gadolinium iridium indium oxide Gd16Ir4In4O [F-43m, cubic] by r2SCAN → calculated band gap 0.00 eV
calcium magnesium gold phosphide Ca3Mg2Au2P4 [P-3m1, trigonal] by r2SCAN → calculated band gap 0.00 eV
Na3TcCl7 [Cm] by HSE06 → calculated band gap 3.18 eV
LiTl2RhBr6 [P-3m1] by HSE06 → calculated band gap 2.63 eV